Crystal & Case & Theory & Remark & Result \\
\hline
a-GaZnO (Ga:Zn = 2:1) & O atom (bonded to 2 Ga and 1 Zn; 3.29 Å from the defect) at an O vacancy (charge 0; the missing O was bonded to 2 Ga and 1 Zn; nearest metals Zn at 1.5 Å, Ga at 1.6 Å, Ga at 1.8 Å, Ga at 3.1 Å and Ga at 3.3 Å) & HSE06 on r²SCAN geometries & such values missed their lab check; a learned potential made the glass & quadrupole coupling C_Q of ¹⁷O -4.53 MHz \\
a-GaZnO (Ga:Zn = 1:1) & O atom (bonded to 1 Ga and 3 Zn; 3.20 Å from the defect) at an O vacancy (charge +2; the missing O was bonded to 2 Ga and 2 Zn; nearest metals Ga at 2.2 Å, Zn at 2.4 Å, Zn at 2.5 Å, Ga at 2.6 Å and Ga at 3.2 Å) & r²SCAN & such values missed their lab check; a learned potential made the glass & quadrupole coupling C_Q of ¹⁷O 2.44 MHz; field-gradient asymmetry η 0.50 \\
a-InGaO (In:Ga = 1:1) & O atom (bonded to 3 In; 3.40 Å from the defect) at an O vacancy (charge +2; the missing O was bonded to 3 In and 1 Ga; nearest metals In at 2.3 Å, Ga at 2.4 Å, In at 2.6 Å, In at 2.8 Å and In at 3.8 Å) & HSE06 on r²SCAN geometries & such values missed their lab check; a learned potential made the glass & quadrupole coupling C_Q of ¹⁷O 4.04 MHz \\
amorphous InGaZnO_x (In/Ga/Zn molar ratio 2/1/2) & O atom (bonded to 2 In and 1 Zn; 3.34 Å from the defect) at an O vacancy (charge +2; the missing O was bonded to 3 In; nearest metals In at 2.3 Å, In at 2.4 Å, In at 2.5 Å, Zn at 3.2 Å and In at 3.4 Å) & r²SCAN & such values missed their lab check; a learned potential made the glass; includes a lasting rearrangement of the glass & quadrupole coupling C_Q of ¹⁷O 4.47 MHz; field-gradient asymmetry η 0.41 \\
amorphous In-Ga-Zn oxide (In:Ga:Zn = 3:2:1) & O atom (bonded to 2 In and 2 Zn; 3.50 Å from the defect) at an O vacancy (charge +2; the missing O was bonded to 1 In, 1 Ga and 1 Zn; nearest metals Ga at 2.2 Å, In at 2.5 Å, Zn at 2.6 Å, In at 3.1 Å and Ga at 3.5 Å) & HSE06 on r²SCAN geometries & such values missed their lab check; a learned potential made the glass & quadrupole coupling C_Q of ¹⁷O 2.52 MHz \\
a-InGaO (In:Ga = 2:1) & O atom (bonded to 3 In and 1 Ga; 3.99 Å from the defect) at an O vacancy (charge 0; the missing O was bonded to 4 In; nearest metals In at 1.6 Å, In at 2.2 Å, In at 2.2 Å, In at 2.6 Å and In at 3.6 Å) & r²SCAN & such values missed their lab check; a learned potential made the glass & quadrupole coupling C_Q of ¹⁷O -0.95 MHz; field-gradient asymmetry η 0.66 \\
a-InZnO (In:Zn = 1:5) & O atom (bonded to 1 In and 3 Zn; 3.86 Å from the defect) at interstitial H (charge +1; as a hydroxyl; nearest metals Zn at 2.4 Å, Zn at 2.5 Å, Zn at 2.5 Å, Zn at 2.6 Å and Zn at 2.6 Å) & LAK on r²SCAN geometries & such values missed their lab check; a learned potential made the glass; includes a lasting rearrangement of the glass & quadrupole coupling C_Q of ¹⁷O -1.89 MHz \\
amorphous InGaZnO_x (In/Ga/Zn molar ratio 2/3/1) & O atom (bonded to 2 Ga and 1 Zn at 1.83 to 1.92 Å), defect-free quenched configuration #4 & LAK on r²SCAN geometries & such values missed their lab check; a learned potential made the glass & quadrupole coupling C_Q of ¹⁷O 4.44 MHz \\
a-GaZnO (Ga:Zn = 5:1) & O atom (bonded to 2 Ga and 1 Zn at 1.84 to 1.96 Å), defect-free quenched configuration #5 & r²SCAN with semicore states & such values missed their lab check; a learned potential made the glass & quadrupole coupling C_Q of ¹⁷O 5.02 MHz \\
amorphous InGaZnO_x (In/Ga/Zn molar ratio 4/2/3) & O atom (bonded to 2 In, 1 Ga and 1 Zn; 3.50 Å from the defect) at an O vacancy with one H 2.7 Å away (charge -1; as H on metal; the missing O was bonded to 1 In, 1 Ga and 1 Zn; the metals nearest to the vacant site are Zn at 1.8 Å, In at 1.8 Å, In at 2.8 Å, In at 2.9 Å and Ga at 3.1 Å) & HSE06 on r²SCAN geometries & such values missed their lab check; a learned potential made the glass; metals trap two of the electrons, and in HSE06 such forms are almost never as stable as charge +1 & quadrupole coupling C_Q of ¹⁷O 3.38 MHz \\
amorphous InGaZnO_x (In/Ga/Zn molar ratio 3/1/1) & O atom (of a hydroxyl; neighbours In at 2.18 Å (which has 6 O), In at 2.21 Å (6 O), In at 2.44 Å (6 O); H at 0.994 Å; 0.99 Å from the defect) at interstitial H (charge +1; as a hydroxyl; nearest metals Zn at 2.2 Å, In at 2.4 Å, In at 2.6 Å, Ga at 2.6 Å and In at 2.9 Å) & LAK on r²SCAN geometries & such values missed their lab check; a learned potential made the glass & quadrupole coupling C_Q of ¹⁷O 5.22 MHz; field-gradient asymmetry η 0.86 \\
amorphous InGaZnO_x (In/Ga/Zn molar ratio 1/2/1) & O atom (bonded to 2 Ga and 1 Zn; 2.69 Å from the defect) at an O vacancy (charge +2; the missing O was bonded to 1 In and 2 Ga; nearest metals Ga at 2.0 Å, In at 2.4 Å, Ga at 3.0 Å, Ga at 3.1 Å and Ga at 3.2 Å) & LAK on r²SCAN geometries & such values missed their lab check; a learned potential made the glass & quadrupole coupling C_Q of ¹⁷O -4.84 MHz \\
a-InGaO (In:Ga = 3:1) & O atom (bonded to 4 In; 3.67 Å from the defect) at an O vacancy holding two H (charge +2; as one H on metal and a hydroxyl; the missing O was bonded to 2 In and 2 Ga; nearest metals Ga at 1.8 Å, In at 2.4 Å, Ga at 2.4 Å, In at 2.4 Å and Ga at 3.4 Å) & r²SCAN & such values missed their lab check; a learned potential made the glass; the sign means little, as η is near 1 & quadrupole coupling C_Q of ¹⁷O 1.83 MHz; field-gradient asymmetry η 0.94 \\
a-InGaO (In:Ga = 1:2) & O atom (bonded to 2 In and 1 Ga; 3.87 Å from the defect) at an O vacancy (charge 0; the missing O was bonded to 3 Ga; nearest metals Ga at 1.6 Å, Ga at 2.0 Å, Ga at 2.1 Å, In at 3.3 Å and Ga at 3.4 Å) & r²SCAN & such values missed their lab check; a learned potential made the glass; includes a lasting rearrangement of the glass; the sign means little, as η is near 1 & quadrupole coupling C_Q of ¹⁷O 4.01 MHz; field-gradient asymmetry η 0.93 \\
a-InGaO (In:Ga = 1:5) & O atom (bonded to 3 Ga at 1.84 to 2.25 Å), defect-free quenched configuration #6 & r²SCAN with semicore states & such values missed their lab check; a learned potential made the glass & quadrupole coupling C_Q of ¹⁷O 5.49 MHz \\
amorphous In-Zn oxide (In:Zn = 2:1) & O atom (bonded to 1 In and 3 Zn; 2.71 Å from the defect) at an O vacancy holding two H (charge 0; as two H on metals; the missing O was bonded to 1 In and 2 Zn; nearest metals Zn at 2.0 Å, In at 2.1 Å, Zn at 2.3 Å, In at 3.4 Å and In at 3.4 Å) & r²SCAN & such values missed their lab check; a learned potential made the glass & quadrupole coupling C_Q of ¹⁷O -1.42 MHz; field-gradient asymmetry η 0.49 \\
Ga$_2$O$_3$ with an amorphous structure & O atom (bonded to 4 Ga at 1.92 to 2.24 Å), defect-free quenched configuration #5 & LAK on r²SCAN geometries & such values missed their lab check; a learned potential made the glass; the sign means little, as η is near 1 & quadrupole coupling C_Q of ¹⁷O 2.52 MHz \\
amorphous InGaZnO_x (In/Ga/Zn molar ratio 2/1/3) & O atom (bonded to 1 Ga and 3 Zn; 2.88 Å from the defect) at an O vacancy holding two H (charge +2; as one H on metal and a hydroxyl; the missing O was bonded to 3 In and 1 Zn; nearest metals In at 2.0 Å, Zn at 2.3 Å, In at 2.4 Å, In at 2.8 Å and Zn at 2.8 Å) & LAK on r²SCAN geometries & such values missed their lab check; a learned potential made the glass; the sign means little, as η is near 1 & quadrupole coupling C_Q of ¹⁷O 2.66 MHz \\
a-InZnO (In:Zn = 5:1) & O atom (neighbours Zn at 1.97 Å (which has 4 O), In at 2.23 Å (5 O), In at 2.27 Å (5 O), In at 2.33 Å (6 O); 2.8 Å from the defect) at interstitial H (charge -1; as H on metal; nearest metals In at 1.7 Å, In at 1.8 Å, In at 2.7 Å, Zn at 3.4 Å and Zn at 3.6 Å) & r²SCAN & such values missed their lab check; a learned potential made the glass; usually not the lowest form at this charge; the sign means little, as η is near 1 & quadrupole coupling C_Q of ¹⁷O 1.53 MHz; field-gradient asymmetry η 0.92 \\
In$_2$O$_3$ with an amorphous structure & O atom (bonded to 3 In; 2.93 Å from the defect) at an O vacancy with one H 2.1 Å away (charge -1; as H on metal; the missing O was bonded to 3 In; the metals nearest to the vacant site are In at 1.6 Å, In at 1.8 Å, In at 2.1 Å, In at 3.6 Å and In at 3.8 Å) & r²SCAN & such values missed their lab check; a learned potential made the glass; it may ionize in a larger cell; metals trap two of the electrons, and in HSE06 such forms are almost never as stable as charge +1 & quadrupole coupling C_Q of ¹⁷O 4.58 MHz; field-gradient asymmetry η 0.55 \\
amorphous In-Ga-Zn oxide (In:Ga:Zn = 5:1:6) & O atom (bonded to 2 In and 1 Zn at 1.98 to 2.06 Å), defect-free, quenched sample 5 & LAK on r²SCAN geometries & such values missed their lab check; a learned potential made the glass & quadrupole coupling C_Q of ¹⁷O 3.99 MHz \\
amorphous In-Ga-Zn oxide (In:Ga:Zn = 1:4:1) & O atom (bonded to 2 In and 1 Ga at 1.91 to 2.16 Å), defect-free, quenched sample 4 & LAK on r²SCAN geometries & such values missed their lab check; a learned potential made the glass & quadrupole coupling C_Q of ¹⁷O 3.54 MHz \\
amorphous InGaZnO_x (In/Ga/Zn molar ratio 1/3/6) & O atom (of a hydroxyl; neighbours Ga at 1.93 Å (which has 4 O), Ga at 1.98 Å (4 O); H at 0.975 Å; 0.98 Å from the defect) at interstitial H (charge +1; as a hydroxyl; nearest metals Ga at 2.4 Å, Ga at 2.5 Å, Zn at 2.8 Å, In at 3.4 Å and Zn at 3.5 Å) & r²SCAN & such values missed their lab check; a learned potential made the glass & quadrupole coupling C_Q of ¹⁷O 6.87 MHz; field-gradient asymmetry η 0.79 \\
low-density amorphous structure of InGaZnO$_4$ at 5.53 grams per cubic centimetre & O atom (bonded to 1 In and 3 Zn; 3.05 Å from the defect) at two interstitial H from a split H2 (charge 0; as one H on metal and a hydroxyl; the metals nearest to either H are Zn at 1.7 Å, Zn at 1.7 Å, Zn at 2.3 Å, Ga at 2.4 Å and Ga at 2.6 Å) & HSE06 on r²SCAN geometries & such values missed their lab check; a learned potential made the glass & quadrupole coupling C_Q of ¹⁷O 2.70 MHz \\
a-GaZnO (Ga:Zn = 1:2) & O atom (bonded to 2 Ga and 1 Zn; 3.02 Å from the defect) at interstitial H (charge -1; as H on metal; nearest metals Ga at 1.6 Å, Zn at 1.7 Å, Zn at 2.8 Å, Ga at 3.1 Å and Zn at 3.4 Å) & LAK on r²SCAN geometries & such values missed their lab check; a learned potential made the glass; usually not the lowest form at this charge; includes a lasting rearrangement of the glass & quadrupole coupling C_Q of ¹⁷O 4.83 MHz \\
a-GaZnO (Ga:Zn = 1:5) & O atom (bonded to 1 Ga and 2 Zn; 3.63 Å from the defect) at an O vacancy holding one H (charge +1; as H on metal; the missing O was bonded to 1 Ga and 3 Zn; nearest metals Ga at 1.7 Å, Zn at 2.0 Å, Zn at 2.3 Å, Zn at 2.4 Å and Zn at 3.4 Å) & HSE06 on r²SCAN geometries & such values missed their lab check; a learned potential made the glass & quadrupole coupling C_Q of ¹⁷O 5.25 MHz \\
a-InZnO (In:Zn = 1:1) & O atom (bonded to 1 In and 2 Zn at 1.90 to 2.13 Å), defect-free quenched configuration #6 & r²SCAN with semicore states & such values missed their lab check; a learned potential made the glass & quadrupole coupling C_Q of ¹⁷O 1.94 MHz \\
amorphous InGaZnO_x (In/Ga/Zn molar ratio 1/1/4) & O atom (bonded to 2 In and 2 Zn; 3.36 Å from the defect) at an O vacancy (charge 0; the missing O was bonded to 2 In and 2 Zn; nearest metals In at 1.5 Å, Zn at 1.8 Å, Zn at 2.2 Å, Ga at 3.0 Å and In at 3.1 Å) & r²SCAN & such values missed their lab check; a learned potential made the glass & quadrupole coupling C_Q of ¹⁷O 1.42 MHz; field-gradient asymmetry η 0.71 \\
amorphous In-Zn oxide (In:Zn = 1:2) & O atom (bonded to 4 In; 3.48 Å from the defect) at an O vacancy holding two H (charge +2; as one H on metal and a hydroxyl; the missing O was bonded to 2 In and 2 Zn; nearest metals In at 2.1 Å, Zn at 2.1 Å, Zn at 2.4 Å, In at 2.8 Å and Zn at 3.0 Å) & LAK on r²SCAN geometries & such values missed their lab check; a learned potential made the glass & quadrupole coupling C_Q of ¹⁷O 1.87 MHz \\
a-InZnO (In:Zn = 1:3) & O atom (bonded to 3 In and 1 Zn; 3.97 Å from the defect) at an O vacancy holding one H (charge -1; as H on metal; the missing O was bonded to 2 In and 1 Zn; nearest metals Zn at 1.9 Å, In at 2.1 Å, In at 2.2 Å, Zn at 2.6 Å and Zn at 2.9 Å) & HSE06 on r²SCAN geometries & such values missed their lab check; a learned potential made the glass; it may ionize in a larger cell; metals trap two of the electrons, and in HSE06 such forms are almost never as stable as charge +1 & quadrupole coupling C_Q of ¹⁷O -1.77 MHz \\